[DFT (PBEsol)] Ba4O3 (P-43m): longitudinal wave velocity of the polycrystalline aggregate = 3.260 km/s, transverse elastic wave velocity in the polycrystal = 1.471 km/s, elastic Debye temperature θD = 157.1 K
[DFT (PBEsol)] Mo9Ti2Ta (Immm): longitudinal wave velocity of the polycrystalline aggregate = 6.077 km/s, transverse elastic wave velocity in the polycrystal = 3.123 km/s, elastic Debye temperature θD = 418.1 K